DFT results

the gas-phase oxidative addition CuCl + HCl → CuHCl2 by ωB97X-D3(BJ) (remark: a species has a lower, rearranged form; a species is a high-lying triplet, not what would really form) → Hirshfeld charge on the Cu in the product 0.50 e